Calculations on γ-FeO(OH) in Cmc2_1 with HSE06 hybrid DFT yield a calculated band gap of 3.26 eV.

With r2SCAN meta-GGA, we obtain for Ta3Nb4Sn in P4/mmm a unscreened plasma energy of free electrons of 4.62 eV, a least unscreened plasma energy over polarisations of 4.50 eV, a lowest plasmon of 20.47 eV, a plasmonic quality −ε1/ε2 at 633 nm of 0.21, a sunlight absorbed by an opaque piece of 39 % and a daylight through a 10 nm film of 25 %.

With r2SCAN+U, we obtain for RbCrReO6 in C2 a volume of 15.6 Å³/atom.

With HSE06 hybrid DFT, we obtain for Sr5Nb5O16 in Pmn2_1 a calculated band gap of 0.00 eV.

Calculations on YRhGa6 in P4/mmm with r2SCAN meta-GGA yield a volume of 18.0 Å³/atom.

Calculations on ordered SrIn0.2Ga0.8 in P4/mmm with r2SCAN meta-GGA yield a states at the Fermi level per eV per atom of its element (Sr 4d) of 0.17, a states at the Fermi level per eV per atom of its element (In 5s) of 0.039, a states at the Fermi level per eV per atom of its element (In 5p) of 0.24, a states at the Fermi level per eV per atom of its element (Ga 4s) of 0.015 and a states at the Fermi level per eV per atom of its element (Ga 4p) of 0.24.

Calculations on Na3BS3 in C2/c with r2SCAN shifted to the HSE06 gap yield a refractive index at long wavelengths of 1.92, an electronic permittivity of 3.69, a refractive index at 589 nm of 1.98, a birefringence at long wavelengths of 0.193, a birefringence at 589 nm of 0.223 and a Abbe number of 20.

With r2SCAN+U, we obtain for BiNi2BP2O10 in P2_1/m a bulk modulus of 121 GPa.

Calculations on LiLaSe2 in R-3m with r2SCAN+rVV10 yield an electron effective mass of 0.52 m_e.

Calculations on RbAg2VS4 in Ama2 with r2SCAN+rVV10 yield a formation energy of -0.79 eV/atom.

With r2SCAN meta-GGA, we obtain for LaAgGa2 in Pnma an interband ε2 (3 eV) of 16 and an interband ε2 (5 eV) of 6.6.

Calculations on Ba2MgAu3As4 in P-4m2 with r2SCAN meta-GGA yield a states at the Fermi level of 0.19 per eV per atom.

With r2SCAN+U, we obtain for HgNi2F6 in P-31m a magnetic moment of 0.00 μB/atom.

With r2SCAN meta-GGA, we obtain for Sc4ZnGa in P2_1/m a permittivity at 633 nm (ε1) of -1.2 and a permittivity at 633 nm (ε2) of 17.

Calculations on Sr3MgRh3 in Cmcm with r2SCAN meta-GGA yield a resistivity times mean free path along worst axis of 52.3 ×10⁻¹⁶ Ω m².

Calculations on ordered MgGa4.5Al0.5 in P4/mmm with r2SCAN meta-GGA yield a bulk modulus of 60 GPa.